{"formula": "5-layer stack of WS2 in AbA CaC AbA CaC AcA stacking", "case": "stacking written from the bottom layer up, anion sites capitalized", "xc": "LDA", "remark": "not checked against measurements; the LDA lacks long-range dispersion", "interlayer binding energy (per interface) [meV/Å²]": 12.23}